Computed values

1. Ba2Zr6O13 (space group C2/m), neutral Zr vacancy (site 2 of 3), 42-atom cell, from the pure elements: r2SCAN defect formation energy 0.37 eV
2. MgIr3 (space group #139), neutral magnesium vacancy, 32-atom host supercell, Ir-rich regime: PET-OMat-S (machine-learned potential) defect formation energy 1.80 eV
3. Sr2AuAg3Al4 (space group #115), neutral aluminum vacancy (site 1 of 3), 30-atom host supercell, chemical potentials taken from the elemental phases: PBEsol defect formation energy 1.36 eV
4. Hf4Zr3N8 (space group #12), neutral nitrogen vacancy (next to 2 Hf and 3 Zr), 30-atom host supercell, chemical potentials taken from the elemental phases: HSE06 (remark: doubtful: it includes the strain energy of another functional's geometry) defect formation energy 3.50 eV
5. Sc4In3AlN8 (space group #6), neutral nitrogen vacancy (next to 2 Al, 3 In and 1 Sc), 32-atom host supercell, chemical potentials taken from the elemental phases: LDA (remark: doubtful: it includes the strain energy of another functional's geometry) defect formation energy 2.48 eV
6. NbPd12Sn3 (space group #123), neutral tin antisite on the palladium site (site 2 of 5), 32-atom host supercell, chemical potentials taken from the elemental phases: rSCAN (remark: doubtful: it includes the strain energy of another functional's geometry) defect formation energy 2.25 eV
7. La2ScGe2 (space group #127), neutral germanium self-interstitial, 30-atom host supercell, chemical potentials taken from the elemental phases: HSE06 (remark: doubtful: it includes the strain energy of another functional's geometry) defect formation energy -0.52 eV
8. Be2Zn3S3Se2 (space group R3m), neutral S vacancy (next to 1 Be and 3 Zn), 40-atom cell, from the pure elements: HSE06 (remark: doubtful: it includes the strain energy of another functional's geometry) defect formation energy 3.98 eV